Simulation summary

At the DSH level, RbKSc₂S₄ (space group P6̄m2, no. 187) shows a calculated smallest direct gap of 4.619 eV.
According to r²SCAN, Nb2AgC (space group R-3m) (remark: without LO-TO splitting) has a highest zone-center phonon of 642 cm⁻¹.